DFT results

crystal; space group; case; theory; remark; result
In₅GaP₆; No. 8; -; DFT-LDA; -; calculated electronic gap between occupied and empty levels 0.550 eV
PtSSe; -; I on the Se site in a sheet, substitution level 1/12; r²SCAN+SOC; doubtful: a missing or small moment may come from starting with too little spin, or none; calculated electronic gap between occupied and empty levels 0.000 eV
ordered In₀.₄Al₀.₆P₀.₄As₀.₆; No. 5; neutral P self-interstitial, supercell size: 30 atoms; DFT (PBEsol); -; calculated electronic gap between occupied and empty levels 0.000 eV
ZrTe₅; No. 63; Co on the Zr site, substitution level 1/6; HSE06 hybrid DFT; doubtful: the moment doesn't fit the electron count, so bands are partly filled on this k-mesh; "calculated electronic gap between occupied and empty levels 0.000 eV; net μ_spin per cell 3.5 μB; highest spin magnetic moment among all atomic sites 2.413 μB"
CrBO₄; No. 82; neutral missing Cr atom, supercell size: 30 atoms; HSE06 hybrid DFT; -; "calculated electronic gap between occupied and empty levels 0.000 eV; net μ_spin per cell 3 μB; highest spin magnetic moment among all atomic sites 0.999 μB"
ordered Sn₀.₂Si₀.₈; No. 8; Ge on the Si site (site 2 of 5), substitution level 1/24; vdW-DF3-opt2; -; calculated electronic gap between occupied and empty levels 0.051 eV
CuPtF₆; No. 2; Cr on the Pt site, substitution level 1/6; SOGGA11-X; -; "calculated electronic gap between occupied and empty levels 4.957 eV; net μ_spin per cell 8 μB; highest spin magnetic moment among all atomic sites 1.986 μB"
BaSrPt; No. 216; Co on the Pt site, substitution level 1/8; r2SCAN meta-GGA; -; calculated electronic gap between occupied and empty levels 0.000 eV
BaUSi2O8; Cmcm; neutral O vacancy (site 2 of 5), 24-atom cell; DD-r²SCANH; -; "calculated electronic gap between occupied and empty levels 2.452 eV; net μ_spin per cell 2 μB"
Ba₃VO₅; No. 140; -; optPBE-vdW; -; calculated electronic gap between occupied and empty levels 0.000 eV
K₅CoPoO₂; No. 123; -; DFT (PBEsol); -; calculated electronic gap between occupied and empty levels 0.509 eV
KLi6BiO6; R-3m; -; HSE12s; -; calculated electronic gap between occupied and empty levels 3.353 eV
NbOBrI₂; No. 5; neutral missing O atom, supercell size: 30 atoms; PBE0; -; "calculated electronic gap between occupied and empty levels 1.289 eV; net μ_spin per cell 2 μB"
VCoGe; F-43m; neutral V-on-Co antisite, 24-atom cell; DFT-LDA; -; calculated electronic gap between occupied and empty levels 0.000 eV
ordered MoS₀.₅Te₁.₅; No. 187; -; HSE06 hybrid DFT; -; calculated electronic gap between occupied and empty levels 0.000 eV
MgPtO₃; No. 161; Cu on the Mg site, substitution level 1/8; HSE06 hybrid DFT; -; "calculated electronic gap between occupied and empty levels 2.341 eV; net μ_spin per cell 1 μB; highest spin magnetic moment among all atomic sites 0.792 μB"
LN-type ZnTiO₃; -; Ni on the Ti site, substitution level 1/8; r2SCAN meta-GGA; -; calculated electronic gap between occupied and empty levels 1.304 eV
InN; F-43m; P substituting for In, 1 in 16; r²SCAN+D4; -; calculated electronic gap between occupied and empty levels 0.000 eV
CdHg3ZnTe5; R3m; Sb substituting for Te (site 4 of 5), 1 in 20; r2SCAN meta-GGA; -; calculated electronic gap between occupied and empty levels 0.000 eV
ordered CdSe₀.₆Te₀.₄; No. 8; -; DFT (PBEsol); -; calculated electronic gap between occupied and empty levels 0.094 eV
Ga₄Al₃P₇; No. 119; Si on the P site (site 3 of 4), with 14.3% silicon; HISS; -; calculated electronic gap between occupied and empty levels 0.000 eV
ordered Hf₀.₇₅Zr₀.₂₅S₂; No. 12; As on the S site (site 4 of 4), with 6.25% arsenic; r²SCAN+D3(BJ); -; calculated electronic gap between occupied and empty levels 0.000 eV
In2Ga4PSb5; P3m1; Sn substituting for Sb (site 2 of 5), 20% Sn; DFT (PBEsol); -; calculated electronic gap between occupied and empty levels 0.000 eV
MoSTe; P-6m2; -; HSE06+D3(BJ); -; calculated electronic gap between occupied and empty levels 0.000 eV